Simulation summary

crystal & symmetry & system & functional & remark & result \\
\hline
MnFeCoPd & No. 99 & (110) face, 5.8 Å film & DFT-PBEsol & - & work function 4.76 eV \\
AgAuLiPO4 & No. 82 & - & DFT (LDA) & doubtful: it includes the strain energy of another functional's geometry & formation energy from the elements -1.49 eV per atom \\